amorphous indium gallium zinc oxide with an atomic ratio of In:Ga:Zn = 1:1:2, Zn atom (neighbours O at 1.99, 2.03, 2.03 and 2.05 Å; H at 2.02 Å; nearest metal Zn at 2.87 Å; 2.02 Å from the defect) at an O vacancy holding one H (charge 0; as H on metal; the missing O was bonded to 1 In, 1 Ga and 2 Zn; nearest metals In at 1.6 Å, Zn at 2.3 Å, Zn at 2.4 Å, Ga at 2.4 Å and Ga at 3.5 Å) / r2SCAN (remark: a learned potential made the glass; this form is never the stable one in HSE06) / s-like net spin within the atom's PAW radius 0.003 electrons / p-projected spin density integrated over the atomic PAW sphere 0.003 electrons / n<sub>d</sub>↑ − n<sub>d</sub>↓ in the atom's PAW sphere 0.006 electrons
amorphous Ga-Zn-O with Ga:Zn = 1:2, Zn atom (bonded to 5 O; 3.61 Å from the defect) at an O vacancy (charge 0; the missing O was bonded to 1 Ga and 2 Zn; nearest metals Ga at 1.5 Å, Zn at 1.5 Å, Zn at 2.1 Å, Ga at 3.2 Å and Zn at 3.4 Å) / r2SCAN (remark: not checked against measurements; a learned potential made the glass; with the core hole its sign may differ) / Zn 1s XPS binding energy shift (initial-state approximation) referenced to the mean of all Zn sites in the defect-free film -0.13 eV / initial-state zinc 1s core-electron binding energy minus that of the same atom without the defect 0.00 eV
wurtzite AlN (P63mc), O on N's site next to Ti on Al's site, charge -1, spin 3/2, about C1 symmetry, nucleus: Ti with 3 N at 2.06 to 2.21 Å and 1 O at 2.16 Å, part of the defect and with the most spin / r²SCAN on HSE06 geometries (remark: transition-metal guests' couplings missed their lab check; much of the isotropic part may be the PAW potential's error; the orbital term is left out, and may be large; in a test radical the isotropic part was over 25% off the all-electron value) / ⁴⁷Ti isotropic hyperfine coupling constant -7.77 MHz
alpha-Al<sub>2</sub>O<sub>3</sub>, Au<sub>i</sub>, charge 0, spin 1/2, about C1 symmetry, nucleus: O with 3 Al at 1.82 to 1.95 Å and 1 Au at 2.23 Å, 2.23 Å from the atom with the most spin / HSE06 (remark: this charge is never the stable one) / ¹⁷O principal hyperfine coupling constant (smallest in magnitude) -80.5 MHz / intermediate-magnitude principal value of the ¹⁷O hyperfine tensor -80.7 MHz / ¹⁷O principal hyperfine coupling constant (largest in magnitude) -156 MHz / core contribution to the ¹⁷O Fermi contact term 19.9 MHz